Computed values

Within r2SCAN+rVV10, Mg-doped tetragonal (P42/nmc) Hf0.5Zr0.5O2 with Mg on 6.25% of cation sites and compensating vacancies on 3.12% of O sites (coherent with the (111) plane of the polar phase at 0% biaxial strain, in its own most stable orientation, one SQS supercell (Hf15Zr15Mg2O62)) (remark: the tetragonal cell is distorted, and is tetragonal only on average) is found to have a mean Bader charge of Mg of 1.77 e, a mean Bader charge of Hf of 2.73 e, a mean Bader charge of Zr of 2.70 e and a mean Bader charge of O of -1.37 e.

the gas-phase reaction SnF2(OH)2 → SnF2(OH) + OH was studied in a collision-limit estimate on ωB97M-V//PBE0-D3(BJ) (remark: not checked against measurements), where its log10 of an upper bound on the high-pressure rate constant in s⁻¹ (200 °C) equals -21.5, its log10 of an upper bound on the high-pressure rate constant in s⁻¹ (300 °C) equals -14.6 and its log10 of an upper bound on the high-pressure rate constant in s⁻¹ (400 °C) equals -9.8.

Within PBE0-D3(BJ)//ωB97X-D3(BJ), gas-phase negative ion formation via e⁻ + MoO2FCl → MoO2F⁻ + Cl (remark: not checked against measurements) is found to have a thermochemical threshold energy at 0 K of 2.11 eV.

a bilayer of α-In2Se3-type In2S3 (fourfold side down) on α-In2Se3-type In2S3 (fourfold side up) in AcBbA BcCaB stacking (sites lettered from the bottom, anions in capitals) was studied in LDA (remark: not checked against measurements; a layer's own planes slip at some shifts, so it may keep its form only by symmetry), where its interlayer spacing between the facing atomic planes equals 2.815 Å, its electrostatic potential step (vacuum above minus below) equals 9.2 mV, its interlayer shear mode of rigid layers equals 16.0 cm-1, its interlayer breathing mode of rigid layers equals 26.7 cm-1 and its mean electrostatic potential at the upper layer's atoms minus the lower's equals 8.0 mV.

GaN (wurtzite), Lu content 16.7% of cation sites ((0001) film, 0% biaxial strain, one Ga40Lu8N48 SQS) was studied in r²SCAN (remark: not checked against measurements), where its static permittivity perpendicular to c (at fixed strain) equals 10.13 and its static permittivity along c (at fixed strain) equals 11.76.

O vacancy in a-InGaZnO4 (quench rate 270 K/ps) (168-atom cell, configuration 5) was studied in HSE06 (relaxed in HSE06) + transition-state theory with r2SCAN prefactors (remark: a learned potential made the glass; not checked against measurements; corrected for the glass's own relaxation; a lower path may be missing), where its log10 of the defect's diffusivity in cm²/s (at 100 °C, Fermi level at the conduction band minimum, with trapping at charge 0) equals -22.4, its log10 of the defect's diffusivity in cm²/s (at 200 °C, Fermi level at the conduction band minimum, with trapping at charge 0) equals -18.1, its log10 of the defect's diffusivity in cm²/s (at 300 °C, Fermi level at the conduction band minimum, with trapping at charge 0) equals -15.4 and its log10 of the defect's diffusivity in cm²/s (at 400 °C, Fermi level at the conduction band minimum, with trapping at charge 0) equals -13.5.

Within ωB97X-D3(BJ), the addition reaction WOF4 + H2 → WH(OH)F4 in the gas phase is found to have a Hirshfeld charge on the W in the product of 0.87 e.

Within LAK on r2SCAN geometries, an O atom (neighbours Zn at 1.89 Å (which has 3 O), Zn at 1.98 Å (4 O), Zn at 2.06 Å (4 O), Zn at 2.17 Å (3 O); 3.3 Å from the defect) at an O vacancy holding one H (charge -1; as H on metal; the missing O was bonded to 4 Zn; nearest metals Zn at 1.7 Å, Zn at 2.1 Å, Zn at 2.2 Å, Zn at 2.7 Å and Ga at 3.1 Å) in amorphous GaZnO_x (Ga/Zn = 1/5) (remark: such values missed their lab check; a learned potential made the glass; it may ionize in a larger cell; metals trap two of the electrons, and in HSE06 such forms are almost never as stable as charge +1) is found to have a quadrupole coupling C_Q of ¹⁷O of 1.74 MHz and a field-gradient asymmetry η of 0.31.

Sn substituting for Al at the Σ3 (112)[1-10] symmetric tilt grain boundary in CsCl-type NiAl (1.24 solute atoms per nm²) was studied in LAK + Landauer transport (remark: the same calculation in r2SCAN missed its lab check on pure metals' clean boundaries; may not be converged), where its specific resistance added to the clean boundary's equals 0.020 fΩ m², its specific resistance equals 0.326 fΩ m², its mean electron reflection probability equals 25.4 % and its Landauer conductance per area equals 0.7797 ×10¹⁵ S/m².

the Ti vacancy on Al/Ti-terminated L10 TiAl(110) (unreconstructed) was studied in GGA-PBEsol (remark: the same calculation in r2SCAN missed its lab check on pure metals' adatoms; uses lower magnetic states in which it wasn't relaxed), where its migration barrier (along [1-10]) equals 1.94 eV, its activation energy of diffusion, formation plus migration (along [1-10], stoichiometric crystal at 300 °C) equals 3.07 eV, its migration barrier (across [1-10]) equals 1.85 eV and its activation energy of diffusion, formation plus migration (across [1-10], stoichiometric crystal at 300 °C) equals 2.98 eV.

Within HSE, Ta_{i} in ordered Hf0.5Zr0.5O2 [Cmmm, orthorhombic] (remark: a lower state may be missing; spin-orbit coupling matters here, and is left out; less sure for a partly filled d or f shell; an unsure finite-size correction; a charge may not be stable; the host's gap may be too narrow; this method missed its lab check) is found to have a transition level above valence band (+5/+4) of 3.29 eV and a transition level below conduction band (+5/+4) of 2.03 eV.

an unsupported w-AlN(0001) film (P6_3mc, 4 cation layers) (2×2 slab model with a 33 Å² cross section, F⁻/H⁺ added to the positive/negative side, 3 per side) was studied in r2SCAN on r2SCAN+rVV10 geometries (remark: not checked against measurements; sensitive to the arrangement of H), where its vacuum level at the polarization's positive face minus that at its negative face equals 4.88 eV.

gaseous Mo(cod) (name: (1,5-cyclooctadiene)molybdenum) was studied in PBE0-D3(BJ)//ωB97X-D3(BJ) (remark: the singlet is spin-contaminated, so the true gap is probably about twice this), where its electronic energy of the singlet relative to the triplet equals 0.31 eV.

Within r²SCAN, Cl on O's site in amorphous Ga2O3 (Fermi level at the conduction band minimum, against ½Cl2 and ½O2) (remark: a learned potential made the glass; not checked against measurements) is found to have a standard deviation over sites of the formation energy (charge +1) of 0.52 eV and a standard deviation over sites of the formation energy (charge -1) of 0.60 eV.

Within transition-state theory on HSE06-D3(BJ)//r2SCAN+rVV10, the reaction C2F3O2* + H2 → CF3COOH + H* at a full inhibitor layer of CF3COOH (bound by CF3COOH + NH2* → C2O2F3* + NH3; 3.4 per nm²) on amorphous Si3N4 film surface with NH2 and NH site densities of 4.3 and 4.3 nm⁻², respectively (at a gas pressure of 10 Pa, in a 1.16 nm² simulation cell) (remark: r2SCAN+rVV10 missed its lab check on layers' densities and losses; its edge-sharing tetrahedra may be unusually reactive; one patch of a glass that a learned potential made; the slab has a lower form) is found to have a Arrhenius activation energy of the reaction from the adsorbed state (250 °C) of 1.98 eV, a log10 of the rate constant of the reaction from the adsorbed state in s⁻¹ (250 °C) of -9.1, a log10 of the reverse rate constant in s⁻¹ (250 °C) of -4.0, a Arrhenius activation energy of desorption of the gaseous product (250 °C) of 0.76 eV, a log10 of the rate constant of desorption of the gaseous product in s⁻¹ (250 °C) of 9.7 and a log10 of the reaction probability per collision (250 °C) of -21.4.

MoO2Cl(OH)2²⁻ (aq) (trigonal bipyramidal, doublet) was studied in B3LYP-D4/C-PCM with no outer waters, where its O-H bond length of the most positive H equals 0.971 Å, its zero-point energy equals 83.5 kJ/mol and its coordination number of Mo equals 5.

Within HSE, BaGe [Cmcm, orthorhombic] (at the r2SCAN equilibrium geometry, lattice constants ordered c < a < b) is found to have a ballistic conductance per area (across the (111) plane) of 0.112 ×10¹⁵ S/m².

Within LAK on r2SCAN geometries, a Zn atom (bonded to 4 O; 3.26 Å from the defect) at an O vacancy holding one H (charge +1; as H on metal; the missing O was bonded to 3 In and 1 Zn; nearest metals In at 2.0 Å, In at 2.3 Å, In at 2.5 Å, Zn at 2.6 Å and Zn at 2.6 Å) in amorphous In-Zn oxide (In:Zn = 1:1) (remark: such values missed their lab check; a learned potential made the glass) is found to have a quadrupole coupling C_Q of ⁶⁷Zn of -19.9 MHz.

Li_{Si} in 4H-SiC (2a site, CN = 4 (C), d_avg = 1.88 Å) was studied in r2SCAN with HSE06 band edges (remark: a further charge may be stable), where its highest stable charge equals 0.00 e and its lowest stable charge equals -3 e.

The reaction O-H* + Hf(NMe2)4 → O-Hf(NMe2)3* + HNMe2 (first ligand exchange) on OH-covered a-HfO2 with 6.7 OH nm⁻² (1.19 nm² simulation cell) was studied in r2SCAN+rVV10 (remark: one patch of a glass that a learned potential made), where its length of the new Hf-O bond in the product equals 2.14 Å.

Within harmonic transition-state theory on RPBE//rev-vdW-DF2, the CH3C(CH)OH* → CH3C(CH)O* + H* step on the Si-terminated RhSi(011) slab (MnP prototype, axes b < a < c) is found to have a log10 of the forward rate constant in s⁻¹ (200 °C) of 4.5, a log10 of the forward rate constant in s⁻¹ (300 °C) of 5.8, a log10 of the forward rate constant in s⁻¹ (400 °C) of 6.8 and a log10 of the backward rate constant in s⁻¹ (300 °C, per site at unit coverages) of 0.9.

Within HSE06-D3(BJ)//r2SCAN+rVV10, the reaction O-H* + HfCpCl3 → O-HfCl3* + CpH (HfCpCl3 = trichloro(cyclopentadienyl)hafnium) on model native oxide of Cu: Cu2O(100), bridging OH coverage 5.6 per nm² (1.43 nm² periodic slab model) (remark: not checked against measurements) is found to have a reaction energy (from the separated reactants to the adsorbed products) of -1.12 eV, a reaction energy (from the separated reactants to the separated products) of -0.88 eV and a desorption energy of the gaseous product of 0.23 eV.

the reaction Mo(acac)* + O* → Mo(CH3C(O)CHC(CH2)O)* + OH* on Mo(111) (acac: acetylacetonate) was studied in rev-vdW-DF2, where its C-H distance in the transition state (breaking bond) equals 1.40 Å, its H-O distance in the transition state (forming bond) equals 1.22 Å, its magnitude of the transition state's imaginary frequency (rigid slab) equals 1351 cm-1, its net Bader charge on the adsorbate in the transition state equals -1.86 e and its zero-point correction to the forward barrier equals -0.12 eV.

Within CCSD(T)//PBE0-D3(BJ), the gas-phase reaction HfEt(OMe)3 → HfH(OMe)3 + C2H4 (remark: not checked against measurements) is found to have an activation enthalpy at 298 K (one step) of 151.7 kJ/mol.